Computed values

ReO + O channel of gas-phase ReO₂ dissociation | CCSD(T)//ωB97X-D3(BJ) (remark: not checked against measurements; a ground state's spin is unsure; lacks the spin-orbit correction) | bond dissociation energy (BDE) at 0 K: 6.80 eV
gas-phase dissociation Hdmamp → CH2NMe2 + (CH3)2COH, parent molecule: 1-dimethylamino-2-methyl-2-propanol | B2GP-PLYP-D3(BJ)//ωB97X-D3(BJ) (remark: not checked against measurements) | bond dissociation energy (BDE) at 0 K: 3.12 eV
gas-phase dissociation BH2(NHMe) → BH(NHMe) + H | B2GP-PLYP-D3(BJ)//ωB97X-D3(BJ) (remark: not checked against measurements) | bond dissociation energy (BDE) at 0 K: 4.45 eV
the gas-phase dissociation RuO4 → RuO3 + O | CCSD(T)//ωB97X-D3(BJ) (remark: not checked against measurements; some of this molecule's thresholds have a large triples correction) | bond dissociation energy (BDE) at 0 K: 3.89 eV
gas-phase dissociation PH2(NEtMe) → PH2 + NEtMe | CCSD(T)//ωB97X-D3(BJ) (remark: not checked against measurements) | bond dissociation energy (BDE) at 0 K: 2.78 eV
the gas-phase dissociation AlH3(NCMe) → AlH2(NCMe) + H, NCMe: acetonitrile | B2GP-PLYP-D3(BJ)//ωB97X-D3(BJ) (remark: not checked against measurements) | bond dissociation energy (BDE) at 0 K: 3.37 eV
NHI + H channel of gas-phase NH₂I dissociation | r2SCAN-D4//ωB97X-D3(BJ) (remark: not checked against measurements) | bond dissociation energy (BDE) at 0 K: 3.78 eV
gas-phase dissociation Me2C=CH2 → CH3C(CH)CH3 + H, parent molecule: isobutene | r2SCAN-D4//ωB97X-D3(BJ) (remark: not checked against measurements) | bond dissociation energy (BDE) at 0 K: 4.56 eV